First-principles data

| Crystal | Space group | Method | Volume per atom [A^3/atom] |
|---|---|---|---|
| K3Au3Bi2 | R-3m | r²SCAN+rVV10 | 30.1 |